Simulation summary

Ga2TeSe2 (I4_1md, no. 109) | r2SCAN and r2SCAN+rVV10 | static dielectric constant 8.9